Simulation summary

- TiAu₃Zn₂ (P4/mmm): PET-OMat-S (machine-learned potential) (remark: without LO-TO splitting) top optical phonon 203 cm-1
- chalcopyrite AgInS₂ (I-42d), Cu at the Ag position, on 1 of 8 sublattice sites: vdW-DF3-opt2 (remark: doubtful: it includes the strain energy of another functional's geometry) substitution energy -0.20 eV